[DFT (r2SCAN)] LaZnSbO (space group No. 129): percent change of axes for 1 percent of volume (a) = 0.24, percent change of axes for 1 percent of volume (c) = 0.53
[DFT (r2SCAN)] CuPdTeO₆ (space group No. 15): percent change of axes for 1 percent of volume (a) = 0.32, percent change of axes for 1 percent of volume (b) = 0.04, percent change of axes for 1 percent of volume (c) = 0.73
[r2SCAN+U] ZnV2O4 (space group I41/a): percent change of axes for 1 percent of volume (a) = 0.34, percent change of axes for 1 percent of volume (c) = 0.32
[DFT (r2SCAN)] wurtzite AlP (space group No. 186): percent change of axes for 1 percent of volume (a) = 0.34, percent change of axes for 1 percent of volume (c) = 0.33